First-principles data

1. β-SiC, Co atom occupying a Si lattice site (Co_{Si}), 3C polytype, charge 0, spin 1/2, about Cs symmetry, nucleus: Si with 4 C at 1.88 to 1.90 Å, 3.08 Å from the atom with the most spin, mean of 2 alike, the higher in isotropic coupling's size of 2 such: r²SCAN on HSE06 geometries (remark: the isotropic part lacks core polarization) ²⁹Si isotropic hyperfine coupling constant -8.20 MHz, ²⁹Si dipolar hyperfine coupling T (A∥ = a_iso + 2T) -0.54 MHz
2. diamond cubic Si in Fd-3m, Bi on Si's site next to Se on Si's site, charge 0, spin 1/2, about C3v symmetry, nucleus: Si with 4 Si at 2.36 Å, 3.66 Å from the atom with the most spin, mean of 6 alike: HSE06 (remark: probably depends on the cell's size; the isotropic part lacks core polarization) ²⁹Si isotropic hyperfine coupling constant -14.8 MHz, ²⁹Si dipolar hyperfine coupling T (A∥ = a_iso + 2T) -0.69 MHz